formula & symmetry & method & bulk resistivity at room temperature [μΩ cm] \\
\hline
TaAl5 & Cm & PBEsol & 13.9 \\